DFT results

Q: What does DFT-PBE give for Sn substituting for Ga in GaSc2N3 (space group P-3m1) (1 in 4)?
A: The lattice constant a is 3.169 Å, the lattice constant c is 7.702 Å, the mean distance from the doped site to its 6 nearest neighbours is 2.215 Å and the change in volume per atom is 2.016 %.

Task: estimate the DFT-PBE result for Rb2Pd3Se4(010) surface (space group Fddd, No. 70) (11.3 Å film).
Answer: work function 4.12 eV

Task: estimate the r2SCAN+D4 result for CdZnO2 (space group P3m1, No. 156).
Answer: volume 13.8 Å³/atom

Task: estimate the DFT-r2SCAN result for PtNiGe2(010) surface (space group P21/c, No. 14) (8.9 Å film).
Answer: work function 4.83 eV

Task: estimate the DFT-PBE result for ThCr2Si2-type BaRu2As2.
Answer: density of states within about 0.4 eV of the Fermi level 0.412 states/eV per atom

Task: estimate the r2SCAN+rVV10 result for MgP2SnS6 (space group C2, No. 5).
Answer: volume 22.7 Å³/atom

Q: What does PET-OMat-S (machine-learned potential) give for Ta on the Th site in thorium germanate (ThGeO4) (space group I41/amd, No. 141) (1 in 6)?
A: The substitution energy is 5.46 eV.

Task: estimate the rSCAN result for AgCuNiAl (space group F-43m, No. 216).
Answer: density of states within about 0.4 eV of the Fermi level 0.393 states/eV per atom

Task: estimate the DFT-PBE result for tetragonal hafnium oxide(100) surface (3.6 Å film).
Answer: ionization energy 6.10 eV

Task: estimate the r2SCAN+D3(BJ) result for Hf2SnS6 (space group C2/m, No. 12).
Answer: lattice constant a 18.99 Å, lattice constant b 3.627 Å, lattice constant c 5.910 Å, density 5.451 g/cm³, mean distance to the nearest neighbour 2.520 Å and β of the conventional cell 90.71 °

Task: estimate the DFT-PBE result for GaSbSTe2 (space group Imm2, No. 44).
Answer: computed band gap 0.00 eV

Q: What does Stillinger-Weber (force field) give for HgZn2Te3 (space group P3m1, No. 156)?
A: The volume is 30.0 Å³/atom.

Q: What does PET-MAD-S 1.6 (machine-learned potential) give for In3Ga3Al2Sb8 (space group Cm, No. 8)?
A: The formation energy is -0.23 eV/atom.

Q: What does DFT-PBE give for a neutral C vacancy in rock-salt VC (space group Fm-3m) (32-atom cell)?
A: The density of states within about 0.4 eV of the Fermi level is 0.520 states/eV per atom.

Q: What does DFT (LDA) give for a (10-10)-oriented slab of titanium (Ti) (about 13 Å thick, with Al for the outermost Ti)?
A: The density of states within about 0.2 eV of the Fermi level is 1.008 states/eV per atom.

Task: estimate the DFT-PBEsol result for TiIrSi2(010) surface (space group P21/m, No. 11) (8.0 Å film).
Answer: work function 4.85 eV